Simulation summary

formula; space group; system; method; remark; result
NaLa₂BiSeS; P3̄m1; -; rev-vdW-DF2; -; formation energy -1.56 eV per atom
RbBaSb (rubidium barium antimonide); P6₃/mmc; -; r2SCAN+rVV10; -; "density 4.82 g/cm³; energy above competing phases -67 meV/atom; cohesive energy 2.97 eV/atom"
intermetallic MnCo (100) surface; Pm3̄m; -; DFT-r2SCAN; -; surface energy 2.32 J/m²
Be₃Sn₂P₄Se; I4̄m2; -; DD-r2SCANH with spin-orbit coupling; -; theoretical band gap 1.92 eV
OsTc₇N₄ (osmium technetium nitride); P3̄m1; -; DFT-r2SCAN; -; "shear modulus 189 GPa; Young's modulus 485 GPa"
CaCu₂Si₂ (calcium copper silicide); I4/mmm; -; anisotropic Eliashberg theory in PBEsol; -; superconducting temperature by anisotropic Eliashberg theory 0.0 K
Th₂S₃ (thorium sulfide); Pnma; -; DFT-r2SCAN; the magnetic order is undecided; net magnetic moment 0.06 μB per atom
MgCr2O4; Cmcm; -; Boltzmann equation in r2SCAN+U; without scattering by spins; mean lattice thermal conductivity in r2SCAN+U at 600 K 5.70 W/(m K)
Cs₂TlP₇ (cesium thallium phosphide); Cm; (110) slab; r2SCAN+rVV10; perhaps lowered by a distortion; surface energy 0.34 J/m²
La₂Mn₂O₇ (lanthanum manganese oxide); Fd3̄m; -; r2SCAN+U; -; "density 6.10 g/cm³; energy above competing phases 80 meV/atom"
In₄PH₄I₅; P2; -; r2SCAN+rVV10; -; "density 4.77 g/cm³; energy above competing phases 67 meV/atom"
Be3SiAs2Se2; P-4m2; -; DFT-r2SCAN; -; "density 4.16 g/cm³; energy above competing phases 13 meV/atom; cohesive energy 3.96 eV/atom"